Computed values

HBr adsorbed on hydroxylated m-HfO₂(001), 7.6 bridging OH nm⁻², coverage 0.95 per nm², intact
functional: RPBE-D3//r2SCAN+rVV10
remark: not checked against measurements; at best metastable, as a reacted form is lower in r2SCAN+rVV10
adsorption energy (negative if bound): -0.39 eV

HfCl₄ adsorbed on hydroxylated bixbyite In₂O₃(111) with 3.4 × 10¹⁴ bridging OH per cm², coverage 0.56 per nm², intact
functional: r2SCAN+rVV10
remark: not checked against measurements; at best metastable, as a reacted form is lower in r2SCAN+rVV10; a bond of the surface opens
adsorption energy (negative if bound): -3.09 eV

W(CO)₆ on α-cristobalite SiO₂(101) with 2.4 trimethylsiloxy and 2.4 OH groups per nm², coverage 0.61 per nm², intact
functional: rev-vdW-DF2//r2SCAN+rVV10
remark: not checked against measurements; one of several forms of this termination
adsorption energy (negative if bound): -0.41 eV

Zn(N(CH3)2)(C2H5) adsorbed on Mo(110)
functional: RPBE//rev-vdW-DF2
remark: the same calculation in rev-vdW-DF2 missed its lab check
adsorption energy E_ads (negative = bound): -1.37 eV
E_f (vs. Zn(s), CH₄(g), NH₃(g), H₂(g)): 3.40 eV

EtOH adsorbed on Si(111), with one Cl on each top Si atom, coverage 0.87 per nm², intact
functional: RPBE-D3//r2SCAN+rVV10
remark: not checked against measurements
adsorption energy (negative if bound): -0.23 eV

MgCp2 adsorbed on a free monolayer of MoS2, coverage 0.72 per nm², intact
functional: RPBE-D3//r2SCAN+rVV10
remark: not checked against measurements
adsorption energy (negative if bound): -0.49 eV

Si₂H₆ on the Si-terminated (111) facet of TiSi₂ (C54 structure) after preadsorption of 3.7 N(CH₃)₂ per nm², 1.36 nm² cell
functional: r2SCAN+rVV10//rev-vdW-DF2
remark: the same calculation in rev-vdW-DF2 missed its lab check on clean surfaces; an adsorbed state may be short-lived; it may split as it lands
adsorption energy E_ads (negative = bound): -0.31 eV

OsCp2 adsorbed on bare Cu(111), coverage 1.14 per nm², intact
functional: vdW-DF2
remark: the same calculation in r2SCAN+rVV10 missed its lab check
adsorption energy (negative if bound): -0.46 eV

pyridine adsorbed on diamond(100)-(2×1), with one H on each dimer atom, coverage 0.99 per nm², intact
functional: RPBE-D3//r2SCAN+rVV10
remark: not checked against measurements
adsorption energy (negative if bound): -0.38 eV

SiH2I2 adsorbed on Si-terminated tetragonal MoSi2(112) precovered with 12.1 O per nm², 1.24 nm² cell
functional: rev-vdW-DF2
remark: this method missed its lab check on clean surfaces; the surface itself rearranges; the layer has a lower arrangement that the search missed; may include a further rebuilding of the surface
adsorption energy E_ads (negative = bound): -0.72 eV

SiH3(NEt2) adsorbed on bare NiSi(010), in the setting Pnma, whose b is the shortest axis, coverage 0.89 per nm², intact
functional: r2SCAN+rVV10
remark: not checked against measurements; the thin slab distorts; the surface is metastable, as it has a lower form
adsorption energy (negative if bound): -2.35 eV

SiCl₄/HfSi(210) (Si termination, lattice parameters b < c < a)
functional: RPBE//rev-vdW-DF2
remark: the same calculation in rev-vdW-DF2 missed its lab check
adsorption energy E_ads (negative = bound): 0.19 eV
formation energy relative to HCl(g), SiH₄(g) and H₂(g): -2.56 eV

AlCl₃ on the clean rutile TiO₂(110) surface, coverage 0.87 per nm², intact
functional: HSE06-D3//r2SCAN+rVV10
remark: not checked against measurements; depends on the slab's thickness; counts from the monomer, though the vapour can be largely dimers
adsorption energy (negative if bound): -2.83 eV

adsorbed SiI₃CH₃ on Si-terminated NbSi₂(101̄2)
functional: optB88-vdW//rev-vdW-DF2
remark: the same calculation in rev-vdW-DF2 missed its lab check; an adsorbed state has a lower form, perhaps behind a barrier
adsorption energy E_ads (negative = bound): -0.84 eV
E_form using CH₄, SiH₄, HI and H₂ gases as references: -2.85 eV

ZrBr3 adsorbed on Si-terminated ZrSi2(021) (axes c < a < b)
functional: optB88-vdW//rev-vdW-DF2
remark: the same calculation in rev-vdW-DF2 missed its lab check
adsorption energy E_ads (negative = bound): -3.53 eV
formation energy relative to Zr(s), HBr(g) and H₂(g): -6.50 eV

CH2CO adsorbed on Ir(211)
functional: rev-vdW-DF2
remark: this method missed its lab check
adsorption energy E_ads (negative = bound): -2.22 eV
formation energy relative to CH₄(g), H₂O(g) and H₂(g): 1.65 eV

TiF4 adsorbed on N/Ti-terminated TiN(100)
functional: optB88-vdW//rev-vdW-DF2
remark: the same calculation in rev-vdW-DF2 missed its lab check
adsorption energy E_ads (negative = bound): -3.25 eV
formation energy relative to Ti(s), HF(g) and H₂(g): -9.23 eV

CH₂(ads) on β-Si₃N₄(0001), surface termination 6.0 NH₂/nm² + 6.0 NH/nm², coverage 0.67 per nm², intact
functional: r2SCAN+rVV10
remark: not checked against measurements; at best metastable, as a reacted form is lower in r2SCAN+rVV10
adsorption energy (negative if bound): -1.59 eV

ZnEt2 adsorbed on bare Ge(100), with buckled dimers (p(2×2)), coverage 0.78 per nm², intact
functional: RPBE-D3//r2SCAN+rVV10
remark: the same calculation in r2SCAN+rVV10 missed its lab check; at best metastable, as a reacted form is lower in r2SCAN+rVV10
adsorption energy (negative if bound): -0.80 eV

MeSH adsorbed on bare α-Al2O3(0001), coverage 0.73 per nm², intact
functional: rev-vdW-DF2//r2SCAN+rVV10
remark: not checked against measurements
adsorption energy (negative if bound): -1.21 eV

HCOOH adsorbed on Ni(111)
functional: optB88-vdW//rev-vdW-DF2
remark: the same calculation in rev-vdW-DF2 missed its lab check
adsorption energy E_ads (negative = bound): -0.71 eV
formation energy relative to H₂O(g), CH₄(g) and H₂(g): 1.19 eV

adsorption structure of SiH₃ on unterminated cubic TaN(100), distorted, coverage 0.65 per nm², intact
functional: RPBE
remark: the same calculation in r2SCAN+rVV10 missed its lab check; the thin slab distorts; the surface is metastable, as it has a lower form; at best metastable, as a reacted form is lower in r2SCAN+rVV10
adsorption energy (negative if bound): -2.28 eV

SiMe3(OEt) adsorbed on bare Co(0001), coverage 0.68 per nm², intact
functional: rev-vdW-DF2
remark: the same calculation in r2SCAN+rVV10 missed its lab check
adsorption energy (negative if bound): -0.71 eV

SiH₄ on AlN(0001), top Al atoms three-quarters NH₂-terminated and one-quarter NH₃-terminated, coverage 1.00 per nm², intact
functional: r2SCAN+rVV10
remark: not checked against measurements; the slab has an unscreened polarization field
adsorption energy (negative if bound): -0.23 eV

pyrrole adsorbed on W(110), with half a layer of O in threefold hollows (2×1), coverage 0.88 per nm², intact
functional: vdW-DF2
remark: not checked against measurements
adsorption energy (negative if bound): -0.64 eV

Pt(MeCp)Me3 adsorbed on bare Ru(0001), coverage 0.99 per nm², intact
functional: rev-vdW-DF2
remark: the same calculation in r2SCAN+rVV10 missed its lab check; partly dissociated, with a bond stretched by over 18%; at best metastable, as a reacted form is lower in r2SCAN+rVV10
adsorption energy (negative if bound): -1.43 eV

Si₂H₆ adsorbed at the Ni-terminated (100) face of δ-Ni₂Si, with axes b < a < c
functional: rev-vdW-DF2
remark: this method missed its lab check
adsorption energy E_ads (negative = bound): -3.00 eV
energy of formation from SiH₄(g) and H₂(g): -2.89 eV

adsorbed SiBr₂Cl₂ on Si-terminated TaSi₂(101̄2)
functional: rev-vdW-DF2
remark: this method missed its lab check
adsorption energy E_ads (negative = bound): -0.48 eV
E_form using HCl, SiH₄, HBr and H₂ gases as references: -3.54 eV

SiCl₃CH₂CHCH₂(ads) on CoSi(100) with Co/Si termination
functional: r2SCAN+rVV10//rev-vdW-DF2
remark: the same calculation in rev-vdW-DF2 missed its lab check; an adsorbed state has a lower form, perhaps behind a barrier; the slab's lower magnetic state isn't used
adsorption energy E_ads (negative = bound): -1.84 eV
E_form using CH₄, SiH₄, HCl and H₂ gases as references: -1.17 eV

atomic H adsorbed on fluorinated bixbyite Y2O3(111), with 3.1 bridging F per nm², coverage 0.52 per nm²
functional: r2SCAN+rVV10
remark: not checked against measurements
adsorption energy (negative if bound): -1.27 eV
ΔE_ads relative to ½ H₂(g): 1.07 eV

surface-bound IrCl₃ on IrSi (011) in the b < a < c axis setting, Si-terminated
functional: r2SCAN+rVV10//rev-vdW-DF2
remark: the same calculation in rev-vdW-DF2 missed its lab check; a bond is so stretched that an adsorbate may be little more than its pieces; some starts fell apart, so it may be short-lived
adsorption energy E_ads (negative = bound): -4.98 eV
formation energy relative to Ir(s), HCl(g) and H₂(g): -1.67 eV

NH adsorbed on Si0.5Ge0.5(100)-(2×1), with one H on each dimer atom, coverage 0.82 per nm², intact
functional: RPBE-D3//r2SCAN+rVV10
remark: not checked against measurements; one random arrangement of the alloy; at best metastable, as a reacted form is lower in r2SCAN+rVV10; a bond of the surface opens
adsorption energy (negative if bound): -2.81 eV